Task: estimate the RPBE result for diffusion of the Al self-interstitial along the metastable form of the coincidence interface of Al-terminated θ-CuAl2(001) with Ta-terminated WC-type TaN(0001) (matched at 3:15 surface cells, rotated by 15°, TaN strained by 0.1% and -3.7%) (remark: the same calculation in r2SCAN missed its lab check; an idealized interface; the defect's lowest form includes an antisite, and might come apart; the clean interface may be only metastable).
Answer: segregation energy of the defect from the CuAl$_2$ lattice interior (negative = trapped at the boundary) -1.57 eV

Task: estimate the DFT-r2SCAN result for diffusion of the interstitial H along the (211) twin boundary in θ-CuAl2 (remark: not checked against measurements).
Answer: segregation energy of the defect from the CuAl$_2$ lattice interior (negative = trapped at the boundary) -0.12 eV